{"compound": "MoRuSn4", "space_group": "P4/nbm", "method": "r²SCAN", "discrepancy between the Ru d states below the Fermi level and those of Pd [eV]": 0.39}